DFT results

Task: estimate the RPBE on rescaled r2SCAN geometries result for interstitial N in TiC [Fm-3m] (N takes a site of C and pushes that atom out, under 1 bar of N2, if no compound forms) (remark: not checked against measurements; the lowest interstitial has a host atom off its site, which may take a high barrier to reach; in the undisturbed crystal it would dissolve less, bind to vacancies much more strongly and perhaps move faster).
Answer: log10 of the solubility in N atoms per host atom (100 °C) -22.5, log10 of the solubility in N atoms per host atom (400 °C) -14.0 and log10 of the solubility in N atoms per host atom (800 °C) -10.0

Task: estimate the RPBE on rescaled r2SCAN geometries result for interstitial N (N(i)) in tantalum (Ta) [Im-3m] (in equilibrium with N2 at 1 bar, compound phases excluded) (remark: the same calculation in r2SCAN missed its lab check on heats of solution; beyond the dilute limit, so only a formal value).
Answer: log10 of the solubility in N atoms per host atom (100 °C) 25.3, log10 of the solubility in N atoms per host atom (400 °C) 12.2 and log10 of the solubility in N atoms per host atom (800 °C) 6.2